Computed values

At the r2SCAN+U level, LaMnF7 (space group P21/c) shows a logarithmic volume derivative of the magnetic moment of 0.06 and a B of 38.1 GPa. At the r2SCAN+U level, CsFe2F6 (space group C2/m) shows a logarithmic volume derivative of the magnetic moment of 0.03 and a B of 52.9 GPa. At the r2SCAN meta-GGA level, V3Mn2Al (space group P4mm) shows a logarithmic volume derivative of the magnetic moment of 2.58 and a B of 83.7 GPa. At the r2SCAN meta-GGA level, La2MnNi4Ge3 (space group P-4m2) shows a logarithmic volume derivative of the magnetic moment of 0.45 and a B of 115 GPa. At the r2SCAN meta-GGA level, CsTi5Se8 (space group C2/m) shows a logarithmic volume derivative of the magnetic moment of 1.53 and a B of 49.3 GPa. At the r2SCAN meta-GGA level, Fe5CuAl6 (space group Cmmm) shows a logarithmic volume derivative of the magnetic moment of 1.13 and a B of 136 GPa. At the r2SCAN meta-GGA level, HfFeIrGa (space group F-43m) shows a logarithmic volume derivative of the magnetic moment of 6.39 and a B of 188 GPa. According to r2SCAN meta-GGA, NiIr4 (space group I4/m) has a logarithmic volume derivative of the magnetic moment of 4.23 and a B of 337 GPa.